Formula; Space group; Functional; D_calc [g/cm^3]
strontium yttrium manganese oxide Sr5Y2Mn2O10; R-3m, No. 166; r2SCAN+U; 5.06